Zn3Cd4SeTe6 in Cm, no. 8
functional: PBE+D3
cell volume per atom: 31.5 A^3/atom

WMoO6 in Amm2, at 6 GPa
functional: PBE
remark: doubtful
effective mass of electrons: 0.43 m_e